Calculations on a neutral bromine self-interstitial (Br_i) in Br6NaRb2Sc (I4/m) (30-atom cell, from the pure elements) with GGA-PBEsol yield a defect formation energy of 0.91 eV.